Simulation summary

## (001) Mg<sub>3</sub>SSe<sub>2</sub> surface in Immm, #71, 11.4 Å thick film
BEEF-vdW results
calculated smallest direct gap: 1.310 eV